r2SCAN+U shifted to the HSE06 gap gives RaMnF4 (Cmc21) a refractive index at 589 nm (along a) of 1.56, a refractive index at 589 nm (along b) of 1.54 and a refractive index at 589 nm (along c) of 1.56.
r2SCAN shifted to the HSE06 gap predicts that SrMgP2O7 (P21/c) has a refractive index at 589 nm (nearly perpendicular to the ab plane) of 1.60, a refractive index at 589 nm (along b) of 1.60 and a refractive index at 589 nm (at 7° from a) of 1.62.